Simulation summary

polar orthorhombic (Pca21) ZrO2 with La on 6.25% of the cation sites and compensating vacancies on 1.56% of the O sites, with the dopants filling adjacent cation planes in turn, normal to the polar phase's b axis, stress-free, Zr30La2O63 cell, uniform polarization reversal through the tetragonal structure by r2SCAN+rVV10 → volume per cation at the transition state 34.67 Å^3, calculated energy band gap (at the transition state) 4.1 eV
tetragonal P42/nmc HfO2 with Sr substituting 3.12% of the cation sites and charge-compensating vacancies on 1.56% of the O sites, epitaxial constraint: polar phase (001), biaxial strain -2%, orientation of lowest energy for this phase, 1 SQS, Hf31SrO63 by r2SCAN+rVV10 (remark: the tetragonal cell is distorted, and is tetragonal only on average) → V per cation 32.54 Å^3, mean biaxial stress (tension positive) -9.5 GPa